Computed values

| crystal | symmetry | case | method | remark | result |
|---|---|---|---|---|---|
| HgCd2 | I4/mmm | - | DFT-r2SCAN | - | principal EFG component Vzz at the Hg site -24.7 ×10²¹ V/m²; electric field gradient asymmetry η at the mercury nucleus 0.00; magnitude of the Hg quadrupole coupling constant 231 MHz; maximum mercury nuclear quadrupole resonance (NQR) frequency 115 MHz |
| cubic BaCa₃Ir intermetallic | Pm3̄m | 193Ir Mössbauer spectrum | DFT-r2SCAN | - | electric field gradient asymmetry η at the iridium nucleus 0.00 |
| tetragonal ZrSrO₃ | I4/mcm | niobium at the zirconium position (Nb_Zr), under the most favorable growth conditions for the defect | r²SCAN with HSE06 band edges | The perfect crystal gains by a distortion that a defect or a carrier set off in another calculation, so it is probably unstable at 0 K, and these numbers are for the undistorted form | defect formation energy at mid-gap -1.42 eV |
| triclinic CrInSbF₆ | P1 | - | r²SCAN with spin–orbit coupling | - | mL(Cr) with the spin axis along [1 0.11 0.72] -0.032 μB; mL(Cr) with the spin axis along [−0.04 1 0.24] -0.010 μB |
| monoclinic BaYAuTe₃ (barium yttrium gold telluride) | C2/m | 197Au Mössbauer spectrum | r²SCAN+rVV10 | - | ΔEQ(Au) 1.00 mm/s; principal EFG component Vzz at the Au site 8.87 ×10²¹ V/m²; electric field gradient asymmetry η at the gold nucleus 0.60 |
| amorphous Ta59Nb23Al18 | - | - | DFT-r2SCAN | a learned potential made the glass | Young's modulus 131.473 GPa |
| TiNi4Ir | C2/m | - | DFT-r2SCAN | - | magnetic ordering (Curie) temperature 53 K; TMF 73 K; paramagnetic Curie temperature θp 71 K; magnon bandwidth 296 meV; stiffness constant D in the magnon dispersion E = Dq² 323 meV Å²; micromagnetic exchange constant 1.2 pJ/m |
| rhombohedral ScIr₃Ge₇ (scandium iridium germanide) | R3̄c | - | DFT-r2SCAN | - | principal EFG component Vzz at the Ir site 6.77 ×10²¹ V/m²; electric field gradient asymmetry η at the iridium nucleus 0.53; magnitude of the Ir quadrupole coupling constant 134 MHz; maximum iridium nuclear quadrupole resonance (NQR) frequency 69.8 MHz |